* InAgCs2ClF5 in I4mm: PET-MAD-S 1.6 (machine-learned potential) E_f -2.46 eV/atom